DFT-HSE06 predicts that AsNO (space group #9) has an incompressibility of 44 GPa.
r²SCAN-L gives Sr₂Ag₃GaSn₄ (space group #115) (remark: doubtful) a DOS within ~0.2 eV of EF of 0.398 states/eV per atom.
DFT-HSE06 predicts that ordered Mg₀.₆Zn₀.₃Hg₀.₁S₀.₂Te₀.₈ (space group #8) (+2% equibiaxial strain in (100)) has a calculated direct gap Eg,dir of 1.749 eV, an energy difference ΔE with respect to the unstrained lattice of 3.512 meV/atom and a mean in-plane normal stress in the tension-positive convention of 0.888 GPa.
DFT-PBEsol gives Sn3Hg3Se5Te (space group P4mm) an atomic volume of 25.4 Å³ per atom.
DFT-PBEsol gives Ta₃Co (space group #63) an incompressibility of 211 GPa.
SCAN gives HfInTe₂ (space group #166) a DOS within ~0.2 eV of EF of 0.517 states/eV per atom and an average vF of 5.674 10⁵ m/s.
DFT (LDA) predicts that TiCoNi₂ (space group #123) (+2% equibiaxial strain in (001)) has a total magnetic moment per atom of 0.09 μ_B/atom.
rev-vdW-DF2 gives Hf₂VS₂Se₄ (space group #8) (lattice parameters set to Hf₂TaS₂Se₄ values) a DOS within ~0.2 eV of EF of 0.499 states/eV per atom, a spin polarization ratio near the Fermi energy of 81.47 % and a maximum spin magnetic moment on a single atom of 1.167 μB.
MACE-MPA-0 (machine-learned potential) predicts that AgNi₂AlTe₄ (space group #121) has a stiffness matrix element C44 of 22.30 GPa, a polycrystalline Poisson's ratio ν (Hill average) of 0.358, a longitudinal sound velocity vl (polycrystalline) of 3.692 km/s, a transverse sound velocity vt of the polycrystalline aggregate of 1.737 km/s and a ΘD (elastic) of 193.3 K.
GW (G0W0@HSE06) gives CrAlF₆ (space group #148) a calculated electronic band gap of 8.78 eV.
M05 predicts that Rb₂PbCd₂Se₄ (space group #12) (external pressure of 6 GPa) has an energy at which optical absorption first reaches 10 per micrometre of 4.005 eV, a reflectivity R(λ = 589 nm) of 18.53 %, a n(589 nm) of 2.512, an imaginary refractive index (589 nm) of 0.000, a n(193 nm) of 2.375 and an imaginary refractive index (193 nm) of 1.926.
HISS predicts that Pt₂NiSi₃ (space group #160) (-2% equibiaxial strain in (112̄0)) has an atomic volume of 14.8 Å³ per atom.
DFT (LDA) predicts that HfMn₂Al₅ (space group #139) has a total magnetic moment per atom of 0.00 μ_B/atom.
DFT-HSE06 gives W2IrCo2Si4 (space group P3m1) an E_f of -0.11 eV per atom.
DFT-PBEsol predicts that K₂CdSiTe₄ (space group #42) has an E_f of -0.56 eV per atom.
vdW-DF2 gives Sr2Sc2O5 (space group P4/mmm) (-2% uniaxial strain along [100]) an energy difference ΔE with respect to the unstrained lattice of 0.115 meV/atom and a uniaxial tensile stress (negative in compression) of -0.079 GPa.
DFT (LDA) predicts that Pt5Au (space group P4/mmm) has a DOS within ~0.2 eV of EF of 1.444 states/eV per atom.
DFT-r2SCAN gives SrPb₅Te₆ (space group #12) an E_f of -0.76 eV per atom.
HSE06+D3 predicts that titanium dichloride (TiCl₂) (space group #42) has a calculated electronic band gap of 1.30 eV.
DFT-r2SCAN gives Co₅Ru₂ (space group #12) (remark: doubtful: it includes the strain energy of another functional's geometry) an E_f of 0.21 eV per atom.
DFT-HSE06 gives Ag₂HfSeO₆ (space group #146) a ρ of 7.162 g/cm3, an average nearest-neighbour interatomic distance of 1.944 Å, a cell length a of 5.265 Å, a c-axis lattice parameter of 16.49 Å and an average Se-site bond length (6 nearest neighbors) of 1.805 Å.
r²SCAN+rVV10 predicts that TaV₂Ni₆Zn₃ (space group #65) has an atomic volume of 11.9 Å³ per atom.
PBEsol+SOC predicts that Sr₂UNiO₆ (space group #225) has a total magnetic moment per atom of 0.20 μ_B/atom.
DFT-PBEsol predicts that Mg3CdIr4Rh4Al4 (space group P-43m) has an atomic volume of 14.0 Å³ per atom.
PET-OMat-S (machine-learned potential) predicts that RhCo₆Pd (space group #187) (remark: without LO-TO splitting) has a highest-frequency Γ mode without LO–TO splitting of 257 cm^-1.
DFT-PBEsol predicts that gadolinium trihydride (GdH₃) (space group #194) (+2% equibiaxial strain in (0001)) has a total magnetic moment per atom of 1.75 μ_B/atom.
DFT-r2SCAN predicts that Mo₃Co₄Ni₅ (space group #123) (uniaxial strain ε = -0.75% along [110]) has a cell length a of 3.545 Å, a c-axis lattice parameter of 10.93 Å, a ρ of 9.880 g/cm3, an average nearest-neighbour interatomic distance of 2.493 Å, a smallest first-neighbour distance of nickel of 2.496 Å and a maximum first-shell bond length around nickel of 2.596 Å.
PET-OMat-S (machine-learned potential) predicts that PdNi₆Cu₂In₃ (space group #156) has an E_f of 0.00 eV per atom.
DFT-r2SCAN gives Y₂Pt₃Pd₃ (space group #47) (lattice parameters set to Sc₂Pt₃Pd₃ values) a reflectivity R(λ = 589 nm) of 46.20 %, a n(589 nm) of 4.340, an imaginary refractive index (589 nm) of 1.937, a n(193 nm) of 1.277 and an imaginary refractive index (193 nm) of 2.319.
DFT-r2SCAN predicts that lanthanum antimonide (LaSb) (space group #216) has a relative energy vs. the Pm3̄m polymorph of 234.2 meV/atom.
PET-OMat-S (machine-learned potential) gives Sc₂Ti₂WAl₃ (space group #119) an atomic volume of 17.6 Å³ per atom.
DFT-r2SCAN predicts that Hf4Se (space group Pm-3m) has a DOS within ~0.2 eV of EF of 0.592 states/eV per atom, a modulus of rigidity (Hill average) of 61.37 GPa, a polycrystalline Young's modulus (Hill) of 157.9 GPa, a stiffness matrix element C11 of 278.6 GPa, a stiffness matrix element C12 of 45.64 GPa and a stiffness matrix element C44 of 38.77 GPa.